Q: What does RPBE//rev-vdW-DF2 give for the surface reaction CH₃CH₂I_ads → CH₃CHI_ads + H_ads on Mo(110) with 4.5 × 10¹⁴ cm⁻² of preadsorbed N(CH₃)₂ (cell cross-section 1.12 nm^2) (remark: the layer rearranges into a higher form than its reference, and a lower one may exist; the clean surface's value is doubtful; a reactant or product has no intact minimum; further bonds break past the saddle)?
A: The energy of the transition state less that on the clean surface, both relative to the gas is 3.10 eV.

Task: estimate the optB88-vdW//rev-vdW-DF2 result for the reaction Si3H8* → SiH3SiHSiH3* + H* on Si-terminated MnP-type RhSi(011) (axes b < a < c) precovered with 4.4 PF3 per nm² (cell cross-section 1.58 nm^2) (remark: the same calculation in rev-vdW-DF2 missed its lab check on clean surfaces' barriers; the clean surface was searched harder than the layer; it binds differently on the clean surface).
Answer: energy of the transition state less that on the clean surface, both relative to the gas 0.33 eV